formula, symmetry, functional, computed min. direct gap [eV]
YScN2, R-3m, HSE06, 1.733